First-principles data

When CdCs₂O₄Zn₂ in C2/m is calculated with hybrid DFT (HSE06), the formation energy is -1.25 eV per atom.
When MgS₂Zn in Pna2₁ (+1% biaxial strain parallel to (001), zero out-of-plane strain) is calculated with DFT (PBEsol), the energy relative to the unstrained cell is 1.979 meV/atom and the mean in-plane stress, positive in tension is 1.490 GPa.
We ran DFT (PBEsol) on LaNaTe₂ in P3̄m1 and found that its elastic Debye temperature is 176.7 K.
When GeN₂OSi in P1 (+1.5% biaxial strain parallel to (001), zero out-of-plane strain) is calculated with LMBJ, the calculated smallest direct gap is 5.108 eV.
When AlIn₂Sb₃ in P3m1 is calculated with DFT (PBEsol), the volume is 32.7 Å³ per atom.
When Ag₂BaGe₃ in P6/mmm is calculated with DFT (PBEsol), the calculated band gap is 0.00 eV.
When Be₃SeTe₃Zn in Pm is calculated with hybrid DFT (HSE06), the calculated band gap is 2.29 eV.
We ran DFT (PBEsol) on CuRu₂Y₃ in P4/mmm and found that its bulk modulus is 101 GPa.
We ran MACE-MPA-0 (machine-learned potential) on Al₄ScY in F4̄3m and found that its lowest optical phonon at the zone centre (negative if imaginary) is 145.1 cm⁻¹.
We ran r²SCAN+D3(BJ) on HfZrTiSe6 in P3m1 (remark: without LO-TO splitting) and found that its highest zone-center phonon frequency is 281 cm⁻¹.
We ran hybrid DFT (HSE06) on ilmenite zinc metastannate and found that its volume is 11.4 Å³ per atom.
When Cd₂HgTe₄Zn in P3m1 is calculated with GLLB-SC, the mean electron effective mass is 0.05 electron masses.